Calculated properties

formula, theory, remark, energy of substitutional Bi relative to the lowest-energy Bi configuration there [eV], "energy of substitutional Bi paired with an Cu-site vacancy, relative to the lowest-energy Bi state there [eV]"
Bi diffusion in Cu (bulk), PBEsol, the same calculation in r2SCAN missed its lab check, 0.00, 0.64